First-principles data

Formula & Symmetry & System & Method & Result & experimental value \\
\hline
FeCo$_3$Pd$_2$ & P2/m & on the lattice of FeCo3Ni2 & r2SCAN & wavenumber of the lowest-lying optical phonon at the Brillouin zone centre (negative if imaginary) 90.09 cm⁻¹ & - \\
YAgHfS$_4$ & Imma & - & LDA & computed band gap 0.57 eV & - \\
NiCoS$_2$ & R$\bar{3}$m & - & HSE06 & cell volume per atom 16.3 Å³/atom & - \\
Co$_5$Al$_4$Sn & P4/mmm & - & PBEsol & density 7.248 g/cm³; mean NN distance 2.476 Å; cell parameter a 2.840 Å; c lattice constant 14.81 Å; ⟨d⟩ from the Sn site to its 8 NNs 2.656 Å & - \\
CSi$_2$Ge$_2$ & Cm & - & r2SCAN & formation enthalpy 0.27 eV atom⁻¹ & - \\
MgGeP$_2$O$_8$ & C2/m & - & PBEsol & electron band mass 0.57 m_0 & - \\
MgZrIrIn & F$\bar{4}$3m & - & LDA & cell volume per atom 17.1 Å³/atom & - \\
Y2ZrScP2 & Immm & -0.8% biaxial strain in the (001) plane & WC & cell volume per atom 20.0 Å³/atom & - \\
Co$_2$Ni$_3$Ag & P4/mmm & +0.75% biaxial strain in the (001) plane & PBEsol & wavenumber of the lowest-lying optical phonon at the Brillouin zone centre (negative if imaginary) 91.19 cm⁻¹ & - \\
rutile stannic oxide & P4$_2$/mnm & -1% uniaxial strain along [001] & r2SCAN & cell parameter a 4.783 Å; c lattice constant 3.176 Å; density 6.890 g/cm³; mean NN distance 2.062 Å; minimum first-shell distance around Sn 2.062 Å; longest center-to-vertex distance in the Sn coordination polyhedron 2.066 Å & unstrained SnO2 (P42/mnm): density 6.99 g/cm³; unstrained SnO2 (tetragonal, P42/mnm): a = 4.738, c = 3.187 Å \\
magnesium sesquicarbide (Mg$_2$C$_3$) & C2/m & - & r²SCAN+D4 & cell volume per atom 10.8 Å³/atom & - \\
BaSrCa$_2$S$_8$ & P2 & - & MACE-MPA-0 (machine-learned potential) & cell volume per atom 26.0 Å³/atom & - \\